Relaxed structures from a DFT study of these cases:
- a Si dangling bond (backed by two Si and one O) with B in place of the Si near the interface of HfSiO4 on Si(001)
- a Si dangling bond (backed by two Si and one O) near the interface of HfSiO4 on Si(001)

They can include metastable forms and reference structures, such as a clean host or a free molecule. Learned potentials proposed many of the starting structures, and made any amorphous part.

A periodic cell (BH3Hf19O88Si122, charge +2), relaxed in r2SCAN:
233
Lattice="10.8885 0 0 0 10.8885 0 -1.2979 0.0441 32.6726" pbc="T T T"
O 9.229 1.442 0.135
O 1.182 3.95 0.063
O 3.578 6.823 0.067
Si 0.234 5.242 0.445
Si 4.813 5.783 0.43
Si 5.618 10.258 0.449
Si 8.087 2.515 0.62
Si 7.42 8.662 0.617
Si 10.339 0.363 0.674
Si 2.261 2.896 0.735
Si 2.541 7.937 0.722
Si 9.307 4.201 1.718
Si 6.464 1.256 1.759
Si 6.434 6.89 1.787
Si 3.827 9.545 1.85
Si 3.825 4.163 1.893
Si 9.176 9.587 1.87
Si 1.022 1.429 2.037
Si 1.086 6.743 2.054
Si 5.17 2.701 3.142
Si 7.868 5.505 3.079
Si 2.445 0.012 3.221
Si 10.539 8.19 3.213
Si 7.839 0.042 3.268
Si 10.557 2.866 3.276
Si 5.107 8.167 3.273
Si 2.486 5.442 3.374
Si 6.539 4.105 4.487
Si 3.782 1.403 4.566
Si 9.203 1.446 4.587
Si 9.167 6.837 4.553
Si 1.055 9.545 4.561
Si 6.479 9.552 4.608
Si 1.055 4.121 4.673
Si 3.799 6.846 4.684
Si 5.121 0.043 5.949
Si 10.585 0.055 5.91
Si 7.853 2.788 5.943
Si 5.191 5.448 5.934
Si 10.549 5.509 5.949
Si 2.416 2.729 5.974
Si 2.398 8.215 5.975
Si 7.838 8.187 5.956
Si 1.043 1.381 7.329
Si 6.493 1.411 7.287
Si 3.794 4.114 7.287
Si 9.21 4.137 7.321
Si 6.501 6.819 7.335
Si 1.025 6.858 7.306
Si 3.761 9.581 7.328
Si 9.217 9.575 7.27
Si 7.845 0.033 8.639
Si 2.409 5.487 8.631
Si 2.405 0.041 8.705
Si -0.323 2.764 8.682
Si 5.15 2.772 8.655
Si 7.859 5.477 8.712
Si -0.324 8.226 8.653
Si 5.119 8.199 8.683
Si 3.805 1.423 10.011
Si 9.17 1.396 10.016
Si 1.073 4.14 10.014
Si 3.741 6.832 10.03
Si 9.218 6.877 10.028
Si 1.029 9.553 10.036
Si 6.498 9.562 10.035
Si 6.479 4.114 10.06
Si -0.356 0.03 11.36
Si 5.139 0.063 11.391
Si 7.806 2.717 11.426
Si 2.479 2.808 11.361
Si -0.298 5.523 11.366
Si 5.107 5.49 11.408
Si 2.379 8.194 11.417
Si 7.847 8.199 11.417
Si 1.096 1.391 12.58
Si 9.213 4.134 12.652
Si 3.792 9.558 12.712
Si 3.796 4.144 12.824
Si 1.041 6.842 12.81
Si 6.463 6.834 12.772
Si 9.191 9.582 12.775
Si 6.44 1.376 12.862
Si -0.193 2.81 13.882
Si 2.363 0.052 14.019
Si 7.824 5.396 14.069
Si 5.143 8.272 14.143
Si 2.438 5.523 14.188
Si -0.395 8.212 14.176
Si 7.793 10.853 14.214
Si 5.063 2.736 14.27
Si 9.348 1.442 15.145
Si 1.024 4.112 15.406
Si 9.019 6.868 15.439
Si 1.117 9.538 15.366
Si 3.544 1.384 15.543
Si 3.802 6.924 15.529
Si 6.494 4.095 15.596
Si 6.472 9.523 15.706
Si -0.522 5.388 16.567
Si 8.41 3.022 16.664
Si 5.552 5.927 16.755
Si 4.847 10.829 16.83
Si 1.873 2.493 16.896
Si 7.274 7.579 16.92
Si 2.684 8.588 16.872
B 10.107 1.421 16.988
O 9.307 4.274 17.206
O 0.509 1.555 17.351
O 3.823 9.669 17.529
O 0.335 6.211 17.658
O 9.031 1.824 17.867
O 5.362 0.849 18.105
H 5.161 5.552 18.134
O 2.057 8.229 18.323
O 2.359 2.883 18.379
O 7.62 7.549 18.513
Hf 0.609 7.125 19.35
O 3.169 0.626 19.65
Si 4.797 0.995 19.618
O -0.23 0.363 19.841
O 9.95 8.532 19.774
O 9.822 5.85 19.972
Hf 3.215 9.403 19.98
Hf 8.972 1.628 20.06
Hf 1.582 2.103 20.088
O 4.182 7.72 20.064
O 7.546 0.384 20.241
O 5.127 2.434 20.244
O -0.059 3.24 20.203
O 8.371 3.55 20.257
O 4.415 5.036 20.263
O 2.006 6.187 20.292
Hf 8.253 7.272 20.38
O 1.306 9.1 20.456
O 5.238 10.527 20.458
Si -0.181 9.769 20.558
Si 9.711 4.357 20.675
Si 3.568 6.35 20.73
Si 4.319 3.622 21.042
O 2.768 3.198 21.135
O 7.642 8.992 21.261
Si 6.648 10.345 21.431
O 7.077 6.203 21.651
O 1.425 0.932 21.929
O 9.368 1.637 22.088
O 3.219 9.766 22.087
O -0.614 9.891 22.101
O 9.857 4.69 22.26
O 3.659 6.574 22.305
O 9.33 7.344 22.317
O 4.965 3.87 22.531
O 6.956 0.58 22.608
O 5.774 9.236 22.593
Si 2.709 0.291 22.77
O 3.867 1.358 22.943
Si 8.053 1.661 23.131
Si 9.678 6.015 23.197
Hf 7.39 8.005 23.208
Hf -0.137 0.349 23.378
O 7.425 3.124 23.351
Hf 6.592 5.032 23.379
Hf 4.175 8.175 23.352
O 5.781 6.966 23.911
O 2.124 7.977 24.02
O 8.287 5.935 24.067
O 0.107 6.134 24.093
O 1.884 10.878 24.145
Hf 4.586 2.689 24.245
O 8.949 0.985 24.342
O 7.86 9.169 24.646
Si 1.374 6.785 24.848
O 5.732 1.311 25.002
O -0.216 9.988 24.978
O 5.652 4.378 25.171
O 2.471 5.632 25.188
O 4.012 9.193 25.168
O 3.016 3.088 25.36
Hf 1.779 9.382 25.768
Hf 8.88 10.311 25.834
Si 2.533 4.381 26.218
O 0.966 7.627 26.172
Si 5.932 1.096 26.575
Si 4.56 9.261 26.698
O 7.465 0.678 26.923
O -1.036 1.155 26.941
O 1.07 4.285 26.931
O 5.689 8.169 27.081
O 5.068 10.736 27.065
Hf 5.719 4.424 27.25
O 1.202 10.586 27.24
O 5.625 2.493 27.286
O 3.594 4.617 27.45
O 8.977 9.138 27.407
O 3.176 9.08 27.509
O 7.635 4.716 27.749
Si 0.225 0.763 27.823
O 1.152 2.009 28.377
Si 5.813 7.653 28.643
Hf 8.42 1.107 28.691
O 5.188 6.152 28.656
Hf 0.608 4.092 28.78
O 9.577 3.201 28.888
Si 8.479 8.884 28.919
Si 8.659 4.598 28.999
O 7.393 7.672 29.032
O 3.556 0.84 29.051
O -0.91 5.606 29.066
O -0.581 0.31 29.189
O 5.265 3.818 29.523
O 7.852 10.269 29.461
Si 2.328 1.694 29.565
O 1.628 5.715 29.639
O 4.913 8.581 29.591
Hf 3.677 5.051 29.704
Hf 3.352 9.783 29.679
O 7.17 2.073 29.783
O -1.072 8.514 29.823
O 2.419 3.306 29.885
O 1.622 8.771 29.932
O 7.734 4.546 30.34
Si 6.55 3.403 30.426
Hf 0.188 7.021 30.399
O 1.594 0.666 30.595
Hf 0.202 10.107 30.745
O 3.975 5.389 31.593
O 3.843 10.268 31.571
O -0.956 6.119 31.72
H 6.545 8.302 31.921
O 6.092 3.198 31.954
O -1.045 10.812 32.038
O 0.396 8.44 32.063
H 1.663 2.232 32.316

A periodic cell (BH3Hf19O88Si122, charge +1, net moment 1 μB), relaxed in r2SCAN:
233
Lattice="10.8885 0 0 0 10.8885 0 -1.2979 0.0441 32.6726" pbc="T T T"
O 9.236 1.438 0.133
O 1.191 3.947 0.064
O 3.58 6.819 0.063
Si 4.816 5.779 0.435
Si 5.621 10.255 0.45
Si 0.24 5.236 0.452
Si 8.093 2.509 0.624
Si 7.424 8.659 0.623
Si 10.344 0.358 0.677
Si 2.268 2.894 0.742
Si 2.545 7.932 0.724
Si 9.312 4.194 1.724
Si 6.47 1.252 1.763
Si 6.438 6.884 1.792
Si 3.832 4.16 1.9
Si 3.832 9.541 1.851
Si 9.182 9.582 1.876
Si 1.03 1.423 2.039
Si 1.091 6.739 2.057
Si 5.177 2.697 3.149
Si 7.874 5.499 3.085
Si 2.452 0.008 3.227
Si 10.546 8.186 3.219
Si 7.846 0.038 3.274
Si 10.565 2.859 3.281
Si 5.112 8.162 3.279
Si 2.492 5.44 3.381
Si 6.546 4.1 4.497
Si 3.789 1.398 4.574
Si 9.21 1.441 4.596
Si 9.174 6.832 4.562
Si 1.064 9.539 4.569
Si 6.486 9.547 4.616
Si 1.062 4.116 4.679
Si 3.806 6.842 4.694
Si 10.595 0.049 5.915
Si 5.199 5.444 5.941
Si 5.128 0.038 5.956
Si 2.424 2.725 5.979
Si 7.862 2.782 5.951
Si 10.558 5.504 5.956
Si 2.406 8.211 5.985
Si 7.844 8.182 5.963
Si 1.052 1.375 7.337
Si 6.5 1.406 7.297
Si 3.8 4.11 7.298
Si 9.218 4.133 7.332
Si 6.508 6.817 7.347
Si 1.033 6.852 7.318
Si 3.769 9.576 7.342
Si 9.227 9.571 7.278
Si 7.855 0.027 8.645
Si 2.418 5.48 8.639
Si 2.412 0.037 8.714
Si -0.313 2.757 8.686
Si 5.157 2.765 8.661
Si 7.869 5.475 8.72
Si -0.315 8.223 8.661
Si 5.128 8.193 8.694
Si 3.814 1.419 10.024
Si 9.178 1.391 10.026
Si 1.078 4.131 10.023
Si 3.743 6.832 10.044
Si 9.228 6.876 10.04
Si 6.511 9.56 10.047
Si 6.484 4.111 10.067
Si 1.036 9.55 10.051
Si -0.35 0.029 11.368
Si 5.152 0.054 11.397
Si 7.811 2.716 11.429
Si 2.485 2.799 11.37
Si -0.284 5.517 11.366
Si 5.114 5.486 11.41
Si 2.388 8.189 11.425
Si 7.862 8.199 11.433
Si 1.103 1.385 12.599
Si 9.218 4.136 12.654
Si 3.788 9.571 12.726
Si 3.799 4.143 12.832
Si 1.032 6.844 12.82
Si 6.467 6.833 12.781
Si 9.206 9.582 12.799
Si 6.447 1.374 12.872
Si -0.19 2.81 13.871
Si 2.359 0.027 14.025
Si 7.826 5.392 14.074
Si 5.143 8.27 14.139
Si 2.447 5.53 14.187
Si -0.36 8.215 14.18
Si 7.809 10.865 14.224
Si 5.065 2.736 14.276
Si 9.335 1.49 15.168
Si 1.022 4.118 15.397
Si 9.029 6.879 15.426
Si 1.08 9.584 15.445
Si 3.533 1.376 15.534
Si 3.811 6.925 15.546
Si 6.487 4.1 15.613
Si 6.471 9.527 15.701
Si -0.531 5.389 16.558
Si 8.389 3.049 16.651
Si 5.559 5.932 16.752
Si 2.686 8.573 16.844
Si 4.837 10.826 16.826
Si 1.873 2.502 16.887
Si 7.279 7.58 16.905
B 10.102 1.452 16.997
O 9.29 4.297 17.218
O 0.496 1.6 17.397
O 3.819 9.667 17.551
O 0.331 6.205 17.658
O 9.012 1.844 17.872
O 5.354 0.856 18.099
H 5.182 5.573 18.139
O 2.081 8.206 18.318
O 2.378 2.897 18.37
O 7.619 7.554 18.508
Hf 0.611 7.131 19.333
O 3.161 0.631 19.646
Si 4.788 0.998 19.608
O -0.242 0.373 19.834
O 9.947 8.534 19.769
Hf 3.212 9.393 19.909
Hf 8.961 1.642 20.039
Hf 1.569 2.104 20.048
O 9.816 5.857 19.974
O 4.178 7.719 20.095
O 7.543 0.39 20.235
O 5.12 2.434 20.243
O -0.069 3.246 20.194
O 8.36 3.559 20.271
O 4.397 5.036 20.265
O 1.989 6.191 20.305
Hf 8.252 7.278 20.362
O 1.307 9.121 20.424
O 5.235 10.528 20.444
Si -0.182 9.777 20.541
Si 9.706 4.364 20.673
Si 3.551 6.347 20.741
Si 4.3 3.617 21.033
O 2.751 3.188 21.122
O 7.638 8.996 21.252
Si 6.643 10.351 21.416
O 7.072 6.207 21.646
O 1.415 0.936 21.914
O 9.365 1.64 22.081
O 3.213 9.763 22.063
O -0.61 9.888 22.089
O 9.858 4.694 22.259
O 3.644 6.556 22.319
O 9.32 7.349 22.321
O 4.949 3.868 22.524
O 6.95 0.582 22.599
O 5.771 9.243 22.584
Si 2.702 0.285 22.742
O 3.857 1.355 22.936
Si 8.048 1.665 23.118
Si 9.667 6.017 23.194
Hf 7.379 8.009 23.194
O 7.412 3.125 23.342
Hf 4.158 8.186 23.322
Hf -0.141 0.356 23.355
Hf 6.579 5.04 23.36
O 5.77 6.97 23.895
O 2.11 7.979 24.01
O 8.275 5.927 24.063
O 0.094 6.136 24.098
O 1.88 10.874 24.123
Hf 4.581 2.685 24.231
O 8.941 0.987 24.333
O 7.856 9.164 24.643
Si 1.365 6.789 24.844
O 5.727 1.311 24.997
O -0.218 9.996 24.967
O 5.645 4.378 25.168
O 2.461 5.637 25.188
O 4.007 9.187 25.154
O 3.013 3.092 25.35
Hf 1.773 9.389 25.748
Hf 8.878 10.314 25.817
Si 2.531 4.382 26.213
O 0.961 7.635 26.166
Si 5.929 1.093 26.568
Si 4.554 9.254 26.685
O 7.464 0.68 26.917
O -1.037 1.159 26.939
O 1.07 4.281 26.931
O 5.682 8.158 27.068
O 5.072 10.726 27.055
Hf 5.717 4.419 27.237
O 1.207 10.597 27.223
O 5.618 2.487 27.284
O 3.593 4.616 27.444
O 8.982 9.146 27.399
O 3.173 9.081 27.5
O 7.634 4.708 27.742
Si 0.225 0.762 27.817
O 1.15 2.007 28.378
Si 5.813 7.648 28.63
Hf 8.421 1.101 28.684
O 5.192 6.145 28.651
Hf 0.608 4.09 28.78
O 9.577 3.196 28.886
Si 8.483 8.882 28.909
O 3.554 0.837 29.048
Si 8.657 4.592 28.993
O 7.395 7.67 29.013
O -0.912 5.601 29.062
O -0.578 0.301 29.181
O 5.263 3.81 29.525
O 7.853 10.264 29.456
Si 2.327 1.69 29.564
O 1.627 5.712 29.639
O 4.916 8.576 29.581
Hf 3.681 5.047 29.705
Hf 3.356 9.78 29.677
O 7.172 2.07 29.775
O -1.071 8.508 29.817
O 2.42 3.303 29.882
O 1.626 8.77 29.927
O 7.733 4.542 30.334
Si 6.551 3.396 30.425
Hf 0.188 7.016 30.404
O 1.593 0.664 30.595
Hf 0.203 10.102 30.744
O 3.975 5.386 31.592
O 3.849 10.262 31.567
O -0.953 6.109 31.72
H 6.546 8.3 31.925
O 6.1 3.189 31.953
O -1.045 10.806 32.034
O 0.4 8.434 32.059
H 1.672 2.235 32.321

A periodic cell (BH3Hf19O88Si122, charge +1, net moment 1 μB), relaxed in HSE06:
233
Lattice="10.8885 0 0 0 10.8885 0 -1.2979 0.0441 32.6726" pbc="T T T"
O 1.177 3.947 0.106
O 3.581 6.82 0.098
O 9.237 1.434 0.163
Si 0.232 5.238 0.479
Si 4.812 5.777 0.455
Si 5.614 10.255 0.477
Si 8.095 2.505 0.638
Si 10.341 0.353 0.705
Si 2.541 7.931 0.743
Si 7.414 8.664 0.659
Si 2.258 2.896 0.771
Si 9.307 4.194 1.743
Si 6.468 1.252 1.779
Si 6.431 6.882 1.815
Si 3.826 4.161 1.921
Si 3.827 9.538 1.874
Si 9.174 9.585 1.905
Si 1.023 1.422 2.066
Si 1.085 6.742 2.078
Si 7.868 5.499 3.103
Si 2.449 0.006 3.246
Si 5.174 2.697 3.164
Si 10.539 8.187 3.24
Si 7.838 0.041 3.294
Si 10.558 2.86 3.299
Si 5.106 8.16 3.297
Si 2.487 5.442 3.398
Si 6.541 4.1 4.511
Si 3.785 1.399 4.587
Si 9.203 1.443 4.612
Si 9.168 6.831 4.577
Si 1.058 9.539 4.585
Si 6.479 9.547 4.63
Si 1.057 4.117 4.693
Si 3.799 6.842 4.71
Si 10.589 0.05 5.925
Si 5.122 0.037 5.967
Si 2.418 2.725 5.988
Si 7.856 2.784 5.963
Si 5.194 5.443 5.951
Si 10.552 5.504 5.967
Si 2.4 8.212 5.997
Si 7.838 8.183 5.973
Si 1.046 1.375 7.344
Si 6.495 1.406 7.304
Si 3.795 4.11 7.303
Si 9.212 4.134 7.34
Si 1.027 6.853 7.326
Si 3.763 9.577 7.35
Si 9.223 9.572 7.284
Si 6.502 6.817 7.354
Si 7.85 0.027 8.646
Si 2.413 5.481 8.641
Si 2.406 0.038 8.718
Si -0.319 2.758 8.689
Si 5.151 2.766 8.663
Si 7.863 5.476 8.724
Si -0.32 8.225 8.663
Si 5.122 8.194 8.696
Si 3.807 1.421 10.022
Si 9.172 1.393 10.025
Si 1.072 4.132 10.021
Si 3.737 6.832 10.044
Si 9.223 6.878 10.039
Si 6.507 9.561 10.044
Si 6.478 4.111 10.067
Si 1.03 9.55 10.052
Si -0.356 0.031 11.363
Si 5.147 0.056 11.389
Si 7.804 2.716 11.425
Si 2.48 2.802 11.364
Si -0.289 5.518 11.36
Si 5.109 5.487 11.406
Si 2.383 8.189 11.421
Si 7.856 8.2 11.427
Si 1.098 1.388 12.589
Si 9.213 4.139 12.643
Si 3.787 9.571 12.715
Si 3.793 4.145 12.825
Si 1.027 6.842 12.814
Si 6.463 6.834 12.772
Si 9.198 9.585 12.79
Si 6.438 1.374 12.864
Si -0.198 2.811 13.856
Si 2.363 0.033 14.005
Si 7.821 5.394 14.061
Si 5.142 8.271 14.127
Si 2.442 5.529 14.18
Si -0.368 8.215 14.163
Si 7.797 10.862 14.211
Si 5.059 2.739 14.264
Si 9.318 1.494 15.143
Si 1.014 4.115 15.383
Si 9.024 6.881 15.408
Si 1.087 9.582 15.415
Si 3.529 1.378 15.521
Si 3.812 6.928 15.53
Si 6.482 4.105 15.595
Si 6.465 9.523 15.691
Si -0.537 5.391 16.538
Si 8.383 3.056 16.62
Si 5.561 5.938 16.73
Si 2.689 8.578 16.826
Si 4.834 10.829 16.816
Si 1.852 2.488 16.866
Si 7.282 7.58 16.894
B 10.087 1.451 16.968
O 9.279 4.302 17.184
O 0.483 1.574 17.348
O 3.811 9.675 17.536
O 0.316 6.202 17.645
O 9.01 1.852 17.844
O 5.352 0.851 18.092
H 5.177 5.569 18.112
O 2.077 8.213 18.294
O 2.344 2.875 18.352
O 7.633 7.553 18.492
Hf 0.622 7.129 19.311
Si 4.801 1.002 19.604
O 3.176 0.638 19.65
O -0.242 0.369 19.825
O 9.961 8.528 19.763
Hf 3.221 9.4 19.9
Hf 8.97 1.644 20.027
O 9.829 5.855 19.974
Hf 1.587 2.112 20.059
O 4.182 7.725 20.062
O 7.55 0.397 20.235
O 5.129 2.442 20.231
O -0.06 3.24 20.201
O 8.379 3.562 20.266
O 4.416 5.047 20.264
O 2.007 6.197 20.278
Hf 8.263 7.279 20.352
O 1.317 9.126 20.403
O 5.247 10.536 20.441
Si -0.171 9.776 20.53
Si 9.72 4.364 20.673
Si 3.563 6.36 20.721
Si 4.319 3.627 21.027
O 2.773 3.202 21.113
O 7.642 8.995 21.242
Si 6.655 10.353 21.411
O 7.092 6.213 21.647
O 1.423 0.94 21.911
O 9.367 1.634 22.073
O 3.221 9.771 22.059
O -0.591 9.887 22.075
O 9.871 4.7 22.256
O 3.651 6.59 22.294
O 9.327 7.351 22.311
O 4.964 3.87 22.519
O 6.963 0.578 22.598
O 5.782 9.245 22.58
Si 2.705 0.287 22.739
O 3.849 1.362 22.948
Si 8.056 1.663 23.113
Si 9.677 6.024 23.186
Hf 7.389 8.009 23.183
Hf -0.138 0.353 23.347
O 7.422 3.121 23.338
Hf 4.17 8.194 23.328
Hf 6.597 5.038 23.358
O 5.78 6.97 23.88
O 2.128 7.975 24.023
O 8.288 5.932 24.056
O 0.103 6.146 24.086
O 1.875 10.87 24.111
Hf 4.579 2.695 24.232
O 8.95 0.987 24.326
O 7.878 9.151 24.64
Si 1.365 6.793 24.848
O 5.718 1.324 25.004
O -0.218 10.007 24.963
O 5.656 4.379 25.165
O 2.451 5.64 25.205
O 4.003 9.194 25.166
O 3.018 3.106 25.355
Hf 1.768 9.395 25.747
Hf 8.877 10.312 25.817
Si 2.532 4.385 26.225
O 0.949 7.644 26.158
Si 5.928 1.099 26.57
Si 4.54 9.27 26.697
O 7.457 0.672 26.916
O 1.079 4.274 26.947
O -1.049 1.157 26.956
O 5.66 8.172 27.084
O 5.06 10.742 27.057
Hf 5.719 4.424 27.241
O 1.196 10.612 27.21
O 5.635 2.495 27.288
O 8.979 9.156 27.41
O 3.599 4.618 27.451
O 3.16 9.101 27.507
Si 0.217 0.762 27.828
O 7.633 4.715 27.752
O 1.137 2.003 28.398
Si 5.798 7.655 28.64
Hf 8.416 1.099 28.686
O 5.184 6.15 28.658
Hf 0.602 4.088 28.79
O 9.572 3.197 28.887
Si 8.477 8.886 28.915
Si 8.653 4.588 29
O 7.379 7.686 29.016
O 3.537 0.835 29.076
O -0.916 5.593 29.08
O -0.583 0.298 29.19
O 5.266 3.819 29.541
O 7.855 10.267 29.465
Si 2.31 1.687 29.584
O 4.897 8.572 29.593
Hf 3.677 5.042 29.723
O 1.618 5.706 29.656
Hf 3.347 9.783 29.708
O 7.172 2.073 29.778
O -1.083 8.503 29.83
O 2.41 3.3 29.889
O 1.613 8.783 29.944
O 7.733 4.537 30.34
Si 6.554 3.393 30.434
Hf 0.174 7.011 30.422
O 1.577 0.666 30.615
Hf 0.186 10.1 30.761
O 3.959 5.384 31.61
O 3.843 10.261 31.596
O -0.952 6.104 31.745
O 6.112 3.181 31.962
H 6.539 8.308 31.962
O 0.403 8.426 32.071
O -1.046 10.794 32.069
H 1.652 2.242 32.341

A periodic cell (BH3Hf19O88Si122), relaxed in HSE06:
233
Lattice="10.8885 0 0 0 10.8885 0 -1.2979 0.0441 32.6726" pbc="T T T"
O 1.188 3.94 0.108
O 3.587 6.814 0.098
O 9.248 1.426 0.165
Si 0.24 5.229 0.483
Si 4.818 5.771 0.454
Si 5.618 10.247 0.471
Si 8.105 2.497 0.642
Si 10.35 0.344 0.71
Si 2.545 7.925 0.741
Si 7.421 8.657 0.661
Si 2.267 2.889 0.777
Si 6.476 1.243 1.781
Si 9.315 4.184 1.75
Si 6.439 6.873 1.817
Si 3.836 4.154 1.926
Si 3.833 9.53 1.875
Si 9.181 9.578 1.91
Si 1.033 1.413 2.071
Si 1.094 6.736 2.08
Si 7.877 5.491 3.11
Si 5.184 2.689 3.169
Si 10.548 8.179 3.247
Si 7.846 0.034 3.3
Si 10.568 2.851 3.307
Si 5.114 8.152 3.3
Si 2.458 10.886 3.253
Si 2.496 5.436 3.403
Si 6.551 4.091 4.52
Si 3.797 1.39 4.595
Si 9.213 1.434 4.622
Si 9.179 6.822 4.585
Si 1.07 9.529 4.595
Si 6.488 9.538 4.637
Si 1.068 4.109 4.7
Si 3.81 6.834 4.718
Si 10.601 0.041 5.936
Si 5.133 0.029 5.977
Si 2.43 2.716 5.997
Si 7.867 2.776 5.975
Si 5.205 5.435 5.961
Si 10.564 5.496 5.977
Si 2.413 8.202 6.01
Si 7.85 8.175 5.982
Si 6.507 1.396 7.317
Si 3.807 4.1 7.315
Si 1.04 6.841 7.34
Si 9.234 9.562 7.297
Si 1.061 1.365 7.355
Si 9.226 4.126 7.352
Si 6.515 6.809 7.366
Si 3.777 9.568 7.364
Si 2.42 0.028 8.734
Si 7.861 0.017 8.662
Si -0.305 2.747 8.701
Si 5.163 2.755 8.677
Si 2.425 5.466 8.658
Si 7.879 5.47 8.737
Si -0.305 8.218 8.677
Si 5.14 8.186 8.713
Si 3.825 1.409 10.043
Si 9.187 1.382 10.04
Si 1.084 4.113 10.04
Si 6.492 4.103 10.078
Si 3.749 6.825 10.055
Si 9.239 6.871 10.056
Si 1.043 9.543 10.071
Si 6.523 9.554 10.069
Si -0.344 0.025 11.386
Si 5.158 0.043 11.418
Si 7.819 2.708 11.438
Si 2.486 2.776 11.39
Si -0.268 5.512 11.374
Si 5.122 5.479 11.415
Si 2.4 8.179 11.436
Si 7.885 8.2 11.453
Si 1.128 1.346 12.632
Si 9.231 4.13 12.654
Si 3.781 9.575 12.745
Si 3.807 4.13 12.832
Si 1.034 6.842 12.83
Si 6.482 6.826 12.778
Si 9.244 9.563 12.831
Si 6.465 1.364 12.886
Si -0.173 2.802 13.859
Si 7.837 5.39 14.071
Si 5.157 8.265 14.123
Si 2.304 10.821 14.081
Si 2.468 5.533 14.177
Si -0.263 8.255 14.219
Si 7.844 10.866 14.24
Si 5.062 2.722 14.273
Si 9.339 1.532 15.184
Si 1.024 4.131 15.377
Si 9.051 6.91 15.377
Si 3.503 1.358 15.501
Si 3.812 6.95 15.537
Si 6.463 4.118 15.598
Si 0.904 9.755 15.646
Si 6.469 9.532 15.69
Si -0.549 5.399 16.52
Si 8.356 3.089 16.602
Si 5.562 5.959 16.719
Si 2.63 8.607 16.757
Si 4.816 10.832 16.807
Si 1.87 2.516 16.866
Si 7.299 7.585 16.87
B 10.096 1.513 17.011
O 9.259 4.329 17.179
O 0.468 1.701 17.455
O 3.796 9.679 17.538
O 0.306 6.192 17.643
O 8.98 1.883 17.854
O 5.342 0.858 18.083
H 5.203 5.594 18.11
O 2.411 2.905 18.342
O 2.118 8.168 18.271
O 7.639 7.555 18.479
Hf 0.626 7.147 19.279
O 3.162 0.639 19.638
Si 4.784 1.007 19.59
O -0.263 0.389 19.817
O 9.956 8.534 19.756
Hf 3.217 9.386 19.792
Hf 8.952 1.667 20.01
Hf 1.566 2.111 19.99
O 9.821 5.869 19.973
O 4.174 7.727 20.097
O 7.542 0.411 20.23
O 5.113 2.444 20.226
O -0.073 3.252 20.188
O 8.366 3.581 20.283
O 4.383 5.05 20.261
O 1.979 6.212 20.293
Hf 8.264 7.29 20.328
O 1.318 9.161 20.341
O 5.239 10.54 20.422
Si -0.173 9.791 20.502
Si 9.716 4.379 20.668
Si 3.535 6.362 20.729
Si 4.284 3.623 21.01
O 2.743 3.187 21.089
O 7.63 9.003 21.228
Si 6.643 10.362 21.392
O 7.083 6.221 21.638
O 1.407 0.949 21.887
O 3.207 9.767 22.036
O 9.358 1.64 22.07
O -0.581 9.886 22.055
O 9.874 4.71 22.253
O 3.625 6.574 22.308
O 9.31 7.361 22.318
O 4.937 3.872 22.504
O 6.95 0.58 22.589
O 5.772 9.254 22.567
Si 2.689 0.284 22.702
O 3.833 1.359 22.936
Si 8.042 1.668 23.101
Si 9.659 6.029 23.183
Hf 7.369 8.016 23.163
Hf -0.146 0.366 23.315
O 7.396 3.122 23.326
Hf 6.576 5.052 23.326
Hf 4.141 8.211 23.288
O 5.763 6.976 23.856
O 8.269 5.92 24.047
O 2.102 7.981 24.011
O 0.077 6.152 24.1
O 1.863 10.872 24.083
Hf 4.569 2.693 24.205
O 8.934 0.99 24.317
O 7.868 9.144 24.637
Si 1.347 6.801 24.844
O -0.225 10.018 24.948
O 5.711 1.331 24.995
O 5.644 4.383 25.158
O 2.434 5.649 25.208
O 3.985 9.189 25.151
O 3.013 3.114 25.34
Hf 1.753 9.408 25.718
Hf 8.869 10.316 25.793
Si 2.527 4.388 26.215
O 0.94 7.659 26.154
Si 5.921 1.1 26.558
Si 4.528 9.267 26.68
O 7.449 0.671 26.909
O 1.077 4.268 26.945
O -1.055 1.163 26.954
O 5.055 10.738 27.039
O 5.649 8.168 27.069
Hf 5.715 4.421 27.215
O 1.197 10.623 27.193
O 5.63 2.492 27.286
O 3.596 4.615 27.443
O 8.98 9.168 27.401
O 3.156 9.105 27.504
O 7.63 4.708 27.742
Si 0.212 0.76 27.819
O 1.131 2 28.399
O 5.186 6.143 28.648
Si 5.794 7.651 28.623
Hf 8.412 1.091 28.674
Hf 0.599 4.084 28.787
O 9.569 3.194 28.883
Si 8.477 8.886 28.902
Si 8.648 4.582 28.991
O 7.378 7.685 28.994
O 3.532 0.831 29.075
O -0.922 5.589 29.074
O -0.585 0.289 29.182
O 5.259 3.81 29.55
O 7.851 10.262 29.461
Si 2.304 1.683 29.583
O 4.898 8.563 29.585
Hf 3.681 5.036 29.716
O 1.614 5.702 29.654
Hf 3.348 9.775 29.696
O 7.174 2.069 29.773
O -1.087 8.496 29.823
O 2.407 3.297 29.886
O 1.612 8.781 29.936
O 7.729 4.535 30.332
Si 6.554 3.387 30.432
Hf 0.17 7.004 30.42
O 1.571 0.664 30.615
Hf 0.185 10.095 30.755
O 3.959 5.381 31.605
O 3.846 10.252 31.589
O -0.948 6.092 31.745
O 6.124 3.174 31.964
H 6.548 8.3 31.966
O 0.408 8.417 32.065
O -1.042 10.783 32.07
H 1.661 2.236 32.346
